compound	symmetry	system	method	remark	result
NaCl-type thorium monocarbide	-	(100) surface, ThC-terminated, with ThC beneath	DFT (r2SCAN)	-	surface energy per unit area 0.88 J m⁻²
Bi$_{6}$HfO$_{8}$(PO$_{4}$)$_{2}$	C2, #5	tin atom occupying a bismuth lattice site, 4c site (0.01, 0, 0.35)	r2SCAN with HSE06 band edges	-	charge-state transition level (+/0) referenced to the VBM 1.93 eV; charge-state transition level (+/0) under the CBM 2.18 eV; charge-state transition level (0/−) referenced to the VBM 1.99 eV; charge-state transition level (0/−) under the CBM 2.13 eV
CaAlSiO4F	C2/c	O vacancy, site 8f at 0.2 0.43 0.91	hybrid DFT (HSE06)	further charges may be stable	charge-state transition level (2+/0) referenced to the VBM 3.97 eV; charge-state transition level (2+/0) under the CBM 3.30 eV
titanite-type CaAlTaO$_{5}$	-	neutral missing calcium atom, Ca-rich regime	DFT (r2SCAN)	-	net moment change 0.0 Bohr magnetons
MgCu2-type erbium dialuminide	-	(100) surface, terminated by a half layer of Er, with 2 Al beneath	DFT (r2SCAN)	-	work function Φ 3.38 eV
DyMgIn	P$\bar{6}$2m, #189	(11$\bar{2}$1) surface, MgIn-terminated, with Dy beneath	DFT (r2SCAN)	-	work function Φ 3.78 eV
2H-molybdenum disulphide	P6$_{3}$/mmc, #194	antisite sulfur on the molybdenum sublattice	DD-RSH-CAM	-	ZPL energy for hole capture by the -1 charge state 0.78 eV; structural relaxation energy after a defect of charge -1 captures a hole 0.04 eV; emission peak energy for radiative hole capture in charge state -1 0.74 eV; spectral width of the emission at room temperature (h⁺ capture, initial q = -1) 0.11 eV
GdCuO$_{2}$	R$\bar{3}$m, #166	(01$\bar{1}$5) surface, terminated by a half layer of Cu, with GdO$_{2}$ beneath	DFT (r2SCAN)	-	surface relaxation Δz of the outer Cu atoms (relative to the slab center, outward positive) -1.04 Å
Y$_{4}$PTe$_{3}$	Cmmm, #65	(110) surface, terminated by a half layer of Te, with Y beneath	r2SCAN+rVV10	-	work function Φ 4.54 eV
SrNiO$_{3}$ (strontium nickelate)	P6$_{3}$mc, #186	(11$\bar{2}$0) surface, O-terminated, with SrNiO beneath, from the bulk band edges	r2SCAN+U	-	ionization energy 6.43 eV
Ba$_{2}$P$_{2}$Se$_{6}$ (barium hexaselenohypodiphosphate)	P2$_{1}$/c, #14	missing selenium atom, reduced coordinates (0.33, 0.52, 0.26), position 4e	r2SCAN+rVV10 with HSE06 band edges	-	charge-state transition level (2+/+) referenced to the VBM 0.06 eV; charge-state transition level (2+/+) under the CBM 3.07 eV; charge-state transition level (+/0) referenced to the VBM 0.40 eV; charge-state transition level (+/0) under the CBM 2.73 eV
YSi2	P6/mmm	dilute Sb solute	DFT (r2SCAN)	it replaces Si	E$_{sol}$ at the solubility limit 1.95 eV; misfit volume ΔV 22.0 Å³ per solute atom; vacancy–solute binding energy at the most strongly binding neighbor site 1.01 eV